{"compound": "low-density a-InGaZnO4 model with ρ = 5.53 g·cm⁻³", "system": "O atom (bonded to 1 In and 2 Ga; 3.05 Å from the defect) at an O vacancy holding two H (charge 0; as two H on metals; the missing O was bonded to 1 In and 2 Ga; nearest metals Ga at 1.6 Å, In at 2.2 Å, Ga at 2.5 Å, Zn at 2.9 Å and Ga at 3.6 Å)", "method": "LAK on r²SCAN geometries", "remark": "such values missed their lab check; a learned potential made the glass", "oxygen-17 quadrupolar coupling C_Q [MHz]": 3.16}